Calculated properties

Within DFT-r2SCAN, La4Si2O7S3 (space group I41/amd) is found to have a single-crystal elastic constant C11 of 195 GPa, a single-crystal elastic constant C12 of 76.7 GPa, a single-crystal elastic constant C13 of 67.7 GPa, a single-crystal elastic constant C33 of 198 GPa, a single-crystal elastic constant C44 of 35.6 GPa and a single-crystal elastic constant C66 of 58.9 GPa.

MnSb2F12 (space group #2) was studied in r2SCAN+U+rVV10, where its single-crystal elastic constant C11 equals 40.0 GPa, its single-crystal elastic constant C12 equals 13.1 GPa, its single-crystal elastic constant C13 equals 14.4 GPa, its single-crystal elastic constant C22 equals 54.7 GPa, its single-crystal elastic constant C23 equals 20.6 GPa and its single-crystal elastic constant C33 equals 41.6 GPa.